NaTl2RhF6 in Fm-3m, no. 225 | r2SCAN shifted to the HSE06 gap | refractive index extrapolated to infinite wavelength: 1.77 | ε_inf: 3.14 | n(589 nm): 1.80 | constringence: 41 | absorption threshold for vertical transitions at α = 1 μm⁻¹: 4.13 eV | calculated excess of the optical onset over the energy gap: 0.14 eV
HfNi2ZnAl4 in I4/mmm | r²SCAN | absorptive part of the interband relative permittivity at 0.5 eV: 39 | absorptive part of the interband relative permittivity at 0.75 eV: 44 | absorptive part of the interband relative permittivity at 1 eV: 25 | absorptive part of the interband relative permittivity at 1.25 eV: 20 | absorptive part of the interband relative permittivity at 1.5 eV: 18 | absorptive part of the interband relative permittivity at 2 eV: 16